Calculated properties

At the r2SCAN+rVV10 + spin-orbit coupling level, freestanding monolayer h-BN with Y substituted at the N site (remark: the electrons may not be bound; the same atoms are lower as another defect; its spin or shape changed in this method; such values missed their lab check) shows a (0/-1) level relative to the valence band maximum of 4.03 eV and a charge-state transition energy E(0/-1) on the absolute vacuum scale of -2.01 eV.
According to DD-RSH-CAM, a Zn interstitial defect (Zn$_\text{i}$) in 3R-MoS$_2$ (remark: a lower state may be missing; a less sure level; may be too deep; this method missed its lab check) has a (+2/+1) level relative to the valence band maximum of 0.63 eV, a (+2/+1) level's depth below the conduction band minimum of 0.75 eV, a (+1/0) level relative to the valence band maximum of 0.95 eV and a (+1/0) level's depth below the conduction band minimum of 0.43 eV.
According to DD-r2SCAN, a Hg dopant on a Si site (Hg$_\text{Si}$) in β-Si$_3$N$_4$ (M$_{tot}$ = 2 μ_B at q = 0, M$_{tot}$ = 1 μ_B at q = -1) has a (0/-1) level relative to the valence band maximum of 1.42 eV and a (0/-1) level's depth below the conduction band minimum of 5.53 eV.
At the G0W0@r2SCAN + r2SCAN+rVV10 relaxation energies level, a W dopant on a Zn site (W$_\text{Zn}$) in ZnTe (space group F$\bar{4}$3m) (remark: spin-orbit coupling matters here, and is left out; less sure for a partly filled d or f shell; a charge may not be stable; not converged with the cell's size; not checked against measurements) shows a (-1/-2) level relative to the valence band maximum of 2.51 eV.